r2SCAN+rVV10 shifted to the HSE06 gap run on C9H10Cl2N2 in P-1 finished: refractive index n for 589 nm light polarised at 34° to the c axis = 1.65, index of refraction at 589 nm along a principal axis tilted 57° from a = 1.99, n(589 nm) at 34° from the b axis = 2.16
r2SCAN+rVV10 shifted to the HSE06 gap run on C10H6Cl6HgN2 in P-4b2 finished: index of refraction at 589 nm for light polarized perpendicular to the c-axis = 1.94, index of refraction along c at a wavelength of 589 nm = 1.70
r2SCAN+rVV10 shifted to the HSE06 gap run on PaK3Se8 in I-42m finished: index of refraction at 589 nm for light polarized perpendicular to the c-axis = 2.61, index of refraction along c at a wavelength of 589 nm = 3.12
r2SCAN+rVV10 shifted to the HSE06 gap run on GeSb4S7 in P21/m finished: refractive index at 589 nm approximately along c* = 3.45, index of refraction at 589 nm along a principal axis tilted 5° from a = 4.19, refractive index n_b at 589 nm = 4.45
r2SCAN+U shifted to the HSE06 gap run on Sr2AcUO6 in P21/c finished: refractive index at 589 nm approximately along c* = 1.95, refractive index n_b at 589 nm = 1.97, index of refraction at 589 nm along a principal axis tilted 7° from a = 1.98
r2SCAN shifted to the HSE06 gap run on SnScAuS3 in Pnma finished: a-axis refractive index at 589 nm = 4.38, refractive index n_b at 589 nm = 3.60, index of refraction along c at a wavelength of 589 nm = 4.11
r2SCAN+rVV10 shifted to the HSE06 gap run on YHAt2 in P63/mmc finished: index of refraction at 589 nm for light polarized perpendicular to the c-axis = 2.65, index of refraction along c at a wavelength of 589 nm = 2.63
r2SCAN shifted to the HSE06 gap run on PdMgY2O6 in R-3 finished: index of refraction at 589 nm for light polarized perpendicular to the c-axis = 2.30, index of refraction along c at a wavelength of 589 nm = 2.29
r2SCAN+rVV10 shifted to the HSE06 gap run on Zn2TlCsCl8 in R-3 finished: index of refraction at 589 nm for light polarized perpendicular to the c-axis = 1.95, index of refraction along c at a wavelength of 589 nm = 1.98
r2SCAN shifted to the HSE06 gap run on In2SrN2 in P63/mmc finished: index of refraction at 589 nm for light polarized perpendicular to the c-axis = 3.00, index of refraction along c at a wavelength of 589 nm = 3.04
r2SCAN+rVV10 shifted to the HSE06 gap run on C10H12AgF4N2NbO3 in Cmme finished: a-axis refractive index at 589 nm = 1.75, refractive index n_b at 589 nm = 1.87, index of refraction along c at a wavelength of 589 nm = 1.66
r2SCAN shifted to the HSE06 gap run on AcB2O4Br in P-1 finished: refractive index n for 589 nm light polarised at 21° to the c axis = 1.81, index of refraction at 589 nm along a principal axis tilted 39° from a = 1.84, n(589 nm) at 36° from the b axis = 1.84